DFT results

ScNbN2 (P-3m1) / r²SCAN / V/N 11 A^3/atom
sodium cyanide (R3m) / HSE / V/N 16 A^3/atom
RuPt2AgCu4 (R-3m) / MACE-MPA-0 (machine-learned potential) / V/N 14 A^3/atom
TaWSi3C5 (P3m1) / GGA-PBEsol / V/N 12 A^3/atom